First-principles data

We ran r²SCAN on K₃V₃O₈ (space group P3̄m1) and found that its net magnetic moment is 0.00 μB per atom.

When Ta2NiAs (space group P21/m) is calculated with PBEsol, the shear modulus is 100 GPa and the Young's modulus is 262 GPa.

When MgSiAsP (space group I212121) is calculated with AMSET without the carriers' screening of phonons (r²SCAN's bands fitted to HSE06's, with spin-orbit coupling), the share of polar phonons in the pure crystal's scattering of holes at 900 K is 87 %, the ratio of the best axis's peak power factor with holes at 900 K by AMSET to the worst axis's at that doping is 1.2, the peak power factor with holes at 900 K by AMSET along the best axis is 19.5 μW/(cm K²), the conductivity with 10¹⁹ holes per cm³ at 900 K by AMSET is 18 S/cm and the mobility with 10¹⁹ holes per cm³ at 900 K by AMSET is 11 cm²/(V s).

When La2InGa2 (space group Cmmm) is calculated with r²SCAN, the density is 6.66 g/cm³, the energy above competing phases is 23 meV/atom, the cohesive energy is 3.92 eV/atom and the states at Fermi level is 0.52 per eV per atom.

When HgCd2O3 (space group R-3m) is calculated with HSE06, the theoretical band gap is 1.31 eV.

We ran r²SCAN on BiCu3S3 (space group P212121) and found that its net magnetic moment is 0.00 μB per atom.

We ran r²SCAN+U on Ca2NiWO6 (space group P21/c) and found that its bulk modulus is 160 GPa.

When a (011) slab of Sr₂AgTaO₆ (space group P2₁/m) is calculated with r²SCAN, the surface energy is 1.18 J/m².

We ran r²SCAN+U on a (101̄4) slab of Li₂CoO₂F (space group P3̄m1) (without spin polarization) and found that its surface energy is 1.10 J/m².

When SmGd3Al4O12 (space group Pm) is calculated with r²SCAN (remark: 4f moments left out; the magnetic order is undecided), the largest atomic moment is 6.87 μB, the magnetisation is 0.39 T and the lead of parallel spins over the best other order is -1 meV per magnetic atom.

When Ca₃Zn₂Ge₃ (space group Cmcm) is calculated with r²SCAN, the formation energy is -0.60 eV per atom.

We ran r²SCAN on cubic perovskite CsCaF₃ (space group Pm3̄m) and found that its lattice thermal conductivity in its best direction at 300 K by the Boltzmann equation in r2SCAN is 2.90 W/(m K).

When Ti₃TeS₅ (space group P3m1) is calculated with r²SCAN+rVV10, the ratio of the second-greatest to the greatest of the three principal plasma energies is 1 and the share of sunlight that a flat surface absorbs is 60 %.

We ran r²SCAN on a (001) slab of Ag₂CdZn₃Ga₂S₈ (space group P1) and found that its surface energy is 0.44 J/m².

We ran r²SCAN on a (010) slab of MnV₂O₅ (space group Cmcm) and found that its ionization potential is 5.68 eV.

When the (061) surface of SrCa2Zn2 (space group Cmmm) is calculated with r²SCAN, the work function is 2.82 eV.

We ran AMSET without the carriers' screening of phonons (r²SCAN's bands fitted to HSE06's, with spin-orbit coupling) on LuZn₃N₃ (space group P6₃/mmc) and found that its mobility of holes at 600 K by AMSET is 11 cm²/(V s), its peak power factor with holes at 600 K by AMSET is 7.1 μW/(cm K²), its Seebeck coefficient with 10¹⁹ holes per cm³ at 600 K by AMSET is 399 μV/K, its peak figure of merit with holes at 600 K for an assumed lattice is 0.34, its mobility of holes at 600 K by AMSET along the second-best axis is 14 cm²/(V s) and its rate at which polar phonons scatter holes in the pure crystal at 600 K is 180.2 per ps.

Experimentally, Zn4B6O13 (I-43m) has a band gap of 5.8 eV. We ran HSE06 on Zn4B6O13 (space group I-43m) and found that its theoretical band gap is 5.52 eV.

When Th2NiC2 (space group I4/mmm) is calculated with r²SCAN, the plasma energy in r2SCAN is 2.42 eV, the resistivity at 300 K of a square wire 8 nm wide in r2SCAN is 48.0 μΩ cm, the phonon-limited resistivity at 77 K by Ziman's formula in r2SCAN is 2.63 μΩ cm, the Drude lifetime of the electrons at 300 K in r2SCAN is 29.5 fs, the rise of the phonon-limited resistivity with temperature at 300 K is 0.444 % per K and the ratio of the highest to the lowest resistivity by direction in r2SCAN is 1.62.

We ran r²SCAN+U on LiTlNiF₆ (space group P4₂nm) and found that its shear modulus is 26 GPa and its Young's modulus is 70 GPa.

We ran r²SCAN on Ca₂PF (space group Pnma) and found that its volume is 20.7 Å³ per atom.

When AgZn₂GaS₄ (space group I4̄) is calculated with HSE06, the theoretical least direct gap is 2.49 eV.

We ran HSE06 on Zn₄Al₂O₇ (space group P6₃/mmc) and found that its theoretical least direct gap is 3.31 eV.

When MgGaTi(PO₄)₃ (space group R3c) is calculated with r²SCAN+U, at 300 K with vibrations, the volume at 300 K with vibrations by r2SCAN+U is 11.93 Å³ per atom.

We ran r²SCAN+rVV10 on Sr₃SbBr₃ (space group Pm3̄m) and found that its net magnetic moment is 0.00 μB per atom.

When Ce₃Sn₇ (space group Cmmm) is calculated with r²SCAN, the formation energy is -0.63 eV per atom.

When a (101̄4) slab of HgSn₂As₂ (space group R3̄m) is calculated with r²SCAN+rVV10, the surface energy is 0.50 J/m².

When Cd₄Al₆O₁₃ (space group I4̄3m) is calculated with the Bethe-Salpeter equation (on r²SCAN's bands), the binding energy of the lowest singlet exciton by the Bethe-Salpeter equation is 0.709 eV, the height of the lowest singlet exciton above the lowest triplet is 286.1 meV, the best-polarised oscillator strength of the first bright exciton is 2.66 per nm³, the total oscillator strength of the first bright exciton is 2.66 per nm³, the separation of the lowest singlet from the first that isn't dark is 0.000 meV and the height of the first bright exciton above the lowest singlet is 0.000 meV.

When Cu₂Zn (space group P3̄m1) is calculated with rev-vdW-DF2, the density is 8.54 g/cm³, the energy above competing phases is 46 meV/atom and the states at Fermi level is 0.27 per eV per atom.

When SrPbTi2O6 (space group P4/mmm) is calculated with G0W0@r²SCAN (with r²SCAN's spin-orbit coupling added), the theoretical least direct gap by G0W0 with spin-orbit coupling is 3.07 eV and the theoretical excess of the least direct gap over the band gap by G0W0 with spin-orbit coupling is 0.09 eV.

When ordered Sc₁.₅Ga₀.₅N (space group P6₃/mmc) is calculated with isotropic Eliashberg theory in r²SCAN, the superconducting temperature by isotropic Eliashberg theory is 5.4 K.

We ran r²SCAN on Ga₂AlN₃ (space group Cmc2₁) and found that its density is 5.22 g/cm³, its energy above competing phases is 1 meV/atom and its cohesive energy is 4.92 eV/atom.